First-principles data

With r2SCAN, we obtain for silicon at the coincidence-lattice interface of rhodium (111) with the nitrogen-terminated (0001) face of WC-type TaN (substituting on the most compressed Rh site, one solute atom per 1.00 nm², matched at 16:13 surface cells, rotated by 13.9°, TaN strained by 1.5% and 1.5%) (remark: not checked against measurements; an idealized interface, with no sites tried inside the TaN) a dopant or impurity segregation energy, bulk Rh substitutional site as zero (negative if trapped) of -0.28 eV.

Calculations on the H_i–O_i pair in A-La2O3 (charge 0, spin 1/2, about Cs symmetry, nucleus: La with 7 O at 2.30 to 3.00 Å and 1 H at 2.70 Å, 2.54 Å from the atom with the most spin, mean of 2 alike) with HSE06 (remark: this charge is never the stable one; the isotropic part lacks core polarization) yield a ¹³⁹La Fermi contact hyperfine coupling of -24.8 MHz and a ¹³⁹La dipolar hyperfine term A_dip (A∥ = A_iso + 2A_dip) of -0.87 MHz.

Calculations on a C atom (in C2H5; bonded to 3 H and C, and to Co of the surface) of reacted EtI (split into C2H5 (on Co) and I (on Co)) on clean Co(0001) (coverage 1.19 per nm²) with r2SCAN ΔSCF on r2SCAN+rVV10 geometries (remark: not checked against measurements; other products may be lower) yield a core-level C 1s binding-energy shift (relative to C bonded to 3 H and C in gaseous EtI, after adding the adsorbate-free surface's work function) of -1.36 eV, an initial-state part of the C 1s shift (relative to C bonded to 3 H and C in gaseous EtI, after adding the adsorbate-free surface's work function) of 1.45 eV and a final-state (screening) part of the C 1s shift (relative to C bonded to 3 H and C in gaseous EtI, after adding the adsorbate-free surface's work function) of -2.81 eV.

Calculations on an O atom (bonded to 2 In and 2 Zn; 3.87 Å from the defect) at an O vacancy (charge 0; the missing O was bonded to 2 In and 2 Zn; nearest metals Zn at 1.7 Å, In at 2.0 Å, In at 2.1 Å, Zn at 2.4 Å and In at 3.2 Å) in amorphous InGaZnO_x (In/Ga/Zn molar ratio 1/1/2) with HSE06 on r2SCAN geometries (remark: such values missed their lab check; a learned potential made the glass; the sign means little, as η is near 1) yield a NQCC C_Q for ¹⁷O of -2.93 MHz.

With ωB97M-V/SMD//B3LYP-D4, we obtain for the fourth transition state in the aqueous cleavage of the Si-N bond of SiH(NH2)2-NHSiH3 (a cluster model of hydrogen-rich nitride or polysilazane) by HF (3 further explicit waters, etchant at 1 mol/L, associative path; at this point: H transfer) a Wiberg index of the scissile Si–N bond to the leaving group of 0.51, an IAO charge on the central Si atom of 1.56 e and an IAO charge on the leaving N of -1.02 e.

Calculations on L10 PdCd ((001) top surface, current in that plane and perpendicular to [100], single crystal with fully diffuse surfaces) with r2SCAN + a Boltzmann size-effect model (remark: not checked against measurements; its bulk resistivity comes from a calculation that missed its lab check) yield a film resistivity ρ at t = 5 nm, T = 295 K of 28.0 uOhm cm, a film resistivity ρ at t = 10 nm, T = 295 K of 16.8 uOhm cm and a film resistivity ρ at t = 20 nm, T = 295 K of 10.6 uOhm cm.

With HISS, we obtain for vacant In site near the boundary between non-crystalline HfO2 and non-crystalline In3GaZn2O8 (3.2 Å into the amorphous In3GaZn2O8 from interface 1) (remark: one site in one model; the glass itself may hold the carrier; includes a wider rearrangement of the stack; a broken-symmetry spin state; the same calculation in HSE06 missed its lab check) a +2/+1 trap level above the valence band edge of amorphous In3GaZn2O8 of 0.46 eV.

Calculations on the reaction Rh(acac)(cod)* → Rh(cyclo[CH2CH2CHCHCH2CHCHCH])(acac)* + H* on Rh(111) precovered with 1.3 acac per nm² (1.57 nm² cell, acac: acetylacetonate, cod: 1,5-cyclooctadiene) with harmonic transition-state theory on r2SCAN+rVV10//rev-vdW-DF2 (remark: the same calculation in rev-vdW-DF2 missed its lab check on clean surfaces' barriers; any barrier to entering the layer is left out; the slab's lower magnetic state isn't used; may be too fast, as any rise to the separated fragments isn't counted) yield a log₁₀ of the reaction probability per gas-surface collision at 300 °C, without blocking by the layer of 0.0.